The point defect Cd_Pb^{0} in monoclinic CdPbSn2Te4 (space group P2/m) (32-site supercell, all Δμ = 0 relative to the elemental phases) was studied in r²SCAN+rVV10+SOC (remark: doubtful: it includes the strain energy of another functional's geometry), where its energy of formation equals 0.12 eV.
The point defect v_O^{0} (3-fold site) in monoclinic HfKO3 (space group C2/m) (40-site supercell, all Δμ = 0 relative to the elemental phases) was studied in HSE06 (remark: doubtful: it includes the strain energy of another functional's geometry), where its energy of formation equals 6.87 eV.
A neutral O interstitial in Sn2S3Te (space group P1) (24-atom cell, from the pure elements) was studied in r²SCAN+rVV10 (remark: doubtful: it includes the strain energy of another functional's geometry), where its energy of formation equals -1.17 eV.
The point defect Ca_Th^{0} in rhombohedral CaI6Th (space group R-3) (32-site supercell, all Δμ = 0 relative to the elemental phases) was studied in PET-OMat-S (machine-learned potential), where its energy of formation equals 2.95 eV.